Simulation summary

Ni4Ta3 (space group I4/mmm, tetragonal), (100) facet, 6.3 Å slab; PBEsol; density of states within about 0.2 eV of the Fermi level: 1.030 states/eV per atom
Ag2CdS3SeSi (space group Cm, monoclinic), (010) facet, 15.7 Å slab; MS0; calculated band gap: 1.7 eV
ClMoO4Sm (space group C2/m, monoclinic); r2SCAN; calculated widest gap near the Fermi level: 1.824 eV; calculated gap between filled and empty levels: 1.040 eV
AlTa6W5 (space group Immm, orthorhombic), (001) facet, 20.5 Å slab; PBEsol; density of states within about 0.2 eV of the Fermi level: 0.700 states/eV per atom